Within GGA-PBE, the (10-10) wurtzite CdS surface (P6_3mc) (7.3 Å slab) is found to have an average nearest-neighbor distance ⟨dNN⟩ of 2.482 Å, a vertical distance between the film's topmost and bottommost nuclei of 5.305 Å and a minimum atomic pair distance r_min of 2.441 Å.